gas-phase dissociative ionization e⁻ + SiH2(iPr) → SiH2⁺ + iPr + 2 e⁻ by B2GP-PLYP-D3(BJ)//ωB97X-D3(BJ) (remark: not checked against measurements) -> thermochemical threshold energy at 0 K 11.37 eV
gas-phase dissociative ionization e⁻ + NsBu2 → CH3CH2CHNCH(CH3)CH2CH3⁺ + CH3 + 2 e⁻, parent molecule: di-sec-butylaminyl radical by CCSD(T)//ωB97X-D3(BJ) (remark: not checked against measurements) -> thermochemical threshold energy at 0 K 9.24 eV